Calculated properties

double perovskite MoO₆Sr₂Zn (space group I4/m), Mo vacancy defect | r2SCAN with HSE06 band edges | number of unpaired spins in charge state +4: 0.00 | number of unpaired spins in charge state +3: 1 | number of unpaired spins in charge state +2: 0.00 | number of unpaired spins in charge state +1: 1 | number of unpaired spins in charge state 0: 0.00 | number of unpaired spins in charge state -2: 0.00
NaCl-type NNd, (311) facet, a half layer of Nd termination above N | r2SCAN (remark: 4f levels left out) | scalar surface stress ½ Tr f (positive if tensile): 0.3 N/m
O₅SSn₂ (space group P4̄2₁c), O vacancy defect, site multiplicity 8, Wyckoff letter e, coordinates 0.16 0.72 0.01 | r2SCAN with HSE06 band edges (remark: further charges may be stable; From another starting structure this defect rearranged the whole cell, so a lower form exists, its energies are upper limits, and its levels may be wrong) | (0/2+) defect level above the top of the valence band: 0.75 eV | (0/2+) defect level below the bottom of the conduction band: 3.85 eV
CdI2-type S₂Si, (0001) facet, S termination above Si, from the bulk band edges | r2SCAN+rVV10 | electron affinity χ: 5.0 eV
Cu₃Sn (space group Pm3̄m), (110) facet, a half layer of Cu termination above CuSn | r2SCAN | scalar surface stress ½ Tr f (positive if tensile): 1.6 N/m
BaC₂O₆Zn (space group R3̄), (101̄4) facet, O termination above O and CO, from the bulk band edges | HSE06 | valence band maximum below the vacuum level: 7.3 eV
Ga₃SnSr₂Zn₄ (space group P4̄m2), (001) facet, Sr termination above Ga and, on the other side, Zn termination above GaSn | r2SCAN | γ_avg: 1.04 J/m² | half the trace of the mean surface stress tensor (tensile positive): -0.1 N/m
wurtzite GaN, B at the Ga position adjacent to Sc at the Ga position | HSE06 (remark: shallow levels aren't counted) | highest stable charge state q_max: 1 e | min. stable charge state: 0 e
monazite-type BiPO4 (space group P21/c), Cl on O's site, site 4e at 0.18 0.51 0.24, in the growth that favours it most | r2SCAN with HSE06 band edges (remark: further charges may be stable) | energy of formation for net charge +1 with the electron chemical potential at the VBM: -1.39 eV
BaP8 (space group P-1), Si on P's site, site 2i at 0.1 0.73 0.96 | HSE06 (remark: further charges may be stable) | (-/+) defect level above the top of the valence band: 0.46 eV | (-/+) defect level below the bottom of the conduction band: 0.99 eV
BaP₃ (space group C2/m), Si at the P position, 4i position, fractional coordinates 0.41, 0, 0.02 | HSE06 (remark: further charges may be stable) | (-/+) defect level above the top of the valence band: 0.61 eV | (-/+) defect level below the bottom of the conduction band: 0.56 eV
monoclinic HfO₂, Sn at the Hf position adjacent to F in an interstitial position | HSE06 (remark: Sn_Hf–F_i can rearrange into a lower defect; the host may rearrange around F_i(0); F_i can rearrange into a lower defect) | association energy (Sn_{Hf}⁰ + Fᵢ⁰ -> (Sn_{Hf}-Fᵢ)⁰, positive = bound): -0.03 eV
B₁₂Y (space group Fm3̄m), dilute Cu impurity | r2SCAN (remark: it replaces Y; with a chemical potential of -3.45 eV for the replaced atom) | solution energy E_sol (elemental solute reference): 2.71 eV
fct CoPt, (100) facet, a half layer of Co termination above Pt | r2SCAN | local magnetic moment of the topmost Co atoms: 2.20 Bohr magnetons | local magnetic moment of the topmost Pt atoms: 0.40 Bohr magnetons
BeCdP₄Si₂ (space group I4̄), O at the P position | r2SCAN with HSE06 band edges (remark: further charges may be stable) | (-/+) defect level above the top of the valence band: 1.15 eV | (-/+) defect level below the bottom of the conduction band: 0.90 eV
FeO₈SbSr₄ (space group Cmmm), (010) facet, 2 O termination above 2 Sr | r2SCAN+U | local magnetic moment of the topmost Fe atoms: 3.95 Bohr magnetons
SrCaTe2 (space group R-3m), (10-14) surface, ending in SrCaTe2 over SrCaTe2, from the bulk band edges | HSE06 | valence band maximum below the vacuum level: 4.9 eV
Y4Zr3O12 (space group P-1), interstitial Zr | DD-RSH-CAM | (3+/4+) defect level above the top of the valence band: 4.61 eV | (3+/4+) defect level below the bottom of the conduction band: 2.54 eV | (2+/3+) defect level above the top of the valence band: 4.72 eV | (2+/3+) defect level below the bottom of the conduction band: 2.44 eV | (+/2+) defect level above the top of the valence band: 5.38 eV | (+/2+) defect level below the bottom of the conduction band: 1.78 eV
Ca₄P₈Sr (space group C2/m), As at the P position, lattice site 8j, frac. coords. 0.22 0.35 0.73, grown under conditions where the defect forms most readily | r2SCAN with HSE06 band edges | energy of formation for net charge +1 with the electron chemical potential at the VBM: 0.40 eV | energy of formation for net charge 0 with the electron chemical potential at the VBM: 0.09 eV
SrTaF7 (space group P21/m), Ti on Ta's site | r2SCAN with HSE06 band edges | full width at half maximum of the emission band at 300 K for electron capture at charge 0: 0.96 eV
InPS₄ (space group I4̄), H in an interstitial position | HSE06 | (-/+) defect level above the top of the valence band: 2.11 eV | (-/+) defect level below the bottom of the conduction band: 1.39 eV
CuP15 (space group P-1), (1-10) surface, ending in P over P, P, 2 P, P and P | r2SCAN+rVV10 | γ_surf: 0.2 J/m²
Y3RuO7 (space group C2221), (011) surface, ending in O over 2 O | r2SCAN | local magnetic moment of the topmost Ru atoms: 1.42 Bohr magnetons
Al₈Fe₄Zr (space group I4/mmm), (110) facet, a half layer of Fe termination above 2 Al | r2SCAN | outward relaxation of surface Fe atoms relative to the slab center: -0.15 Å